NbHfTe$_{4}$ (space group P$\bar{3}$m1, trigonal), neutral Hf on the Nb site (HfNb), supercell size: 24 atoms by r2SCAN+D3(BJ) => mean radial displacement of the defect's first coordination shell (positive outward) 0.033 Å, largest host-atom relaxation distance 0.033 Å
PdIrCa$_{6}$Sr$_{2}$ (space group Fm$\bar{3}$m, cubic), neutral Sr on the Ca site (SrCa), supercell size: 40 atoms by DFT (r2SCAN) => mean radial displacement of the defect's first coordination shell (positive outward) 0.080 Å, largest host-atom relaxation distance 0.102 Å
Bi$_{4}$La$_{8}$SbTe$_{3}$ (space group R$\bar{3}$m, rhombohedral), neutral La monovacancy (VLa) (next to 3 Bi and 3 Te), supercell size: 32 atoms by DFT (r2SCAN) => mean radial displacement of the defect's first coordination shell (positive outward) -0.001 Å, largest host-atom relaxation distance 0.064 Å
Mo$_{3}$TiS$_{7}$Se (space group Pm, monoclinic), neutral Mo monovacancy (VMo) (next to 4 S and 2 Se), supercell size: 24 atoms by r2SCAN+D3(BJ) => mean radial displacement of the defect's first coordination shell (positive outward) 0.044 Å, largest host-atom relaxation distance 0.442 Å
Ti$_{6}$CO$_{2}$ (space group P$\bar{3}$1m, trigonal), neutral O monovacancy (VO), supercell size: 27 atoms by DFT (r2SCAN) => mean radial displacement of the defect's first coordination shell (positive outward) 0.032 Å, largest host-atom relaxation distance 0.041 Å
SnRh$_{6}$Mg$_{5}$ (space group C2/m, monoclinic), neutral Rh monovacancy (VRh) (next to 6 Mg and 2 Sn), supercell size: 36 atoms by DFT (r2SCAN) => mean radial displacement of the defect's first coordination shell (positive outward) -0.030 Å, largest host-atom relaxation distance 0.060 Å
Mo$_{3}$WS$_{6}$Se$_{2}$ (space group Imm2, orthorhombic), neutral S monovacancy (VS) (site 2 of 3), supercell size: 24 atoms by r2SCAN+rVV10 => mean radial displacement of the defect's first coordination shell (positive outward) -0.033 Å, largest host-atom relaxation distance 0.051 Å
Pd$_{2}$CoFe (space group I4/mmm, tetragonal), neutral Co on the Fe site (CoFe), supercell size: 32 atoms by DFT (r2SCAN) => mean radial displacement of the defect's first coordination shell (positive outward) -0.005 Å, largest host-atom relaxation distance 0.009 Å
SnYSe$_{2}$O (space group P4/nmm, tetragonal), neutral Se monovacancy (VSe) (4-fold site), supercell size: 30 atoms by r2SCAN+D3(BJ) => mean radial displacement of the defect's first coordination shell (positive outward) 0.062 Å, largest host-atom relaxation distance 0.905 Å
Rh$_{6}$CaGe$_{3}$Sb (space group P$\bar{6}$m2, hexagonal), neutral Rh monovacancy (VRh) (11-fold site), supercell size: 33 atoms by DFT (r2SCAN) => mean radial displacement of the defect's first coordination shell (positive outward) -0.026 Å, largest host-atom relaxation distance 0.265 Å
Ca2Ag5Zn5 (space group Pmmm), neutral Ca vacancy (next to 10 Ag and 8 Zn), 24-atom cell by DFT (r2SCAN) => mean radial displacement of the defect's first coordination shell (positive outward) -0.006 Å, largest host-atom relaxation distance 0.091 Å
Mg3AgIn (space group Pm-3m), neutral Mg vacancy (14-fold site), 30-atom cell by DFT (r2SCAN) => mean radial displacement of the defect's first coordination shell (positive outward) -0.100 Å, largest host-atom relaxation distance 0.334 Å
GaRhSb (space group F$\bar{4}$3m, cubic), neutral Rh on the Sb site (RhSb), supercell size: 24 atoms by DFT (r2SCAN) => mean radial displacement of the defect's first coordination shell (positive outward) -0.050 Å, largest host-atom relaxation distance 0.116 Å
GaCr$_{8}$Ta$_{3}$ (space group P3m1, trigonal), neutral Cr monovacancy (VCr) (site 2 of 4), supercell size: 36 atoms by DFT (r2SCAN) => mean radial displacement of the defect's first coordination shell (positive outward) -0.100 Å, largest host-atom relaxation distance 0.110 Å
VCo7 (space group P-6m2), neutral V-on-Co antisite (site 2 of 3), 24-atom cell by DFT (r2SCAN) (remark: doubtful) => mean radial displacement of the defect's first coordination shell (positive outward) 0.029 Å, largest host-atom relaxation distance 0.083 Å
Y2VAsO8 (space group I-4m2), neutral O vacancy (next to 1 V), 36-atom cell by DFT (r2SCAN) => mean radial displacement of the defect's first coordination shell (positive outward) 0.139 Å, largest host-atom relaxation distance 0.156 Å
MnCr2S4 (space group P-1), neutral Cr vacancy, 28-atom cell by DFT-PBEsol => mean radial displacement of the defect's first coordination shell (positive outward) 0.037 Å, largest host-atom relaxation distance 0.161 Å
ZnCoRhTi (space group F$\bar{4}$3m, cubic), neutral Co on the Zn site (CoZn), supercell size: 32 atoms by DFT-PBEsol => mean radial displacement of the defect's first coordination shell (positive outward) -0.013 Å, largest host-atom relaxation distance 0.024 Å
VPt4Pd2 (space group C2/m), neutral V-on-Pd antisite, 28-atom cell by DFT (r2SCAN) => mean radial displacement of the defect's first coordination shell (positive outward) -0.033 Å, largest host-atom relaxation distance 0.155 Å
Ge2SSe (space group P3m1), neutral Se vacancy (site 3 of 3), 48-atom cell by DFT-PBEsol => mean radial displacement of the defect's first coordination shell (positive outward) -0.194 Å, largest host-atom relaxation distance 0.451 Å
Sn$_{2}$Rb$_{2}$O$_{3}$ (space group R$\bar{3}$m, rhombohedral), neutral Sn monovacancy (VSn), supercell size: 28 atoms by DFT (r2SCAN) => mean radial displacement of the defect's first coordination shell (positive outward) 0.256 Å, largest host-atom relaxation distance 0.388 Å
Hf2Zr2C3 (space group P-1), neutral Zr vacancy, 28-atom cell by DFT (r2SCAN) => mean radial displacement of the defect's first coordination shell (positive outward) 0.127 Å, largest host-atom relaxation distance 0.159 Å
MgPt12Ga3 (space group P4/mmm), neutral Pt-on-Ga antisite (site 2 of 2), 32-atom cell by DFT (r2SCAN) => mean radial displacement of the defect's first coordination shell (positive outward) 0.023 Å, largest host-atom relaxation distance 0.042 Å
Al$_{2}$FeSc (space group P4/mmm, tetragonal), neutral Fe monovacancy (VFe), supercell size: 32 atoms by DFT-PBEsol => mean radial displacement of the defect's first coordination shell (positive outward) -0.054 Å, largest host-atom relaxation distance 0.101 Å